{"compound": "zinc-blende gallium(III) arsenide", "space_group": "F-43m", "system": "Si_Ga-H_i complex, charge +1, spin 1/2, about C3v symmetry, nucleus: As with 4 Ga at 2.43 to 2.46 Å, 3.66 Å from the atom with the most spin, mean of 3 alike", "method": "HSE", "remark": "this charge is never the stable one; the isotropic part lacks core polarization; in a test radical the isotropic part was over 25% off the all-electron value", "isotropic ⁷⁵As hyperfine coupling a [MHz]": 44.0, "axial ⁷⁵As hyperfine coupling b (A∥ = a + 2b) [MHz]": 6.40}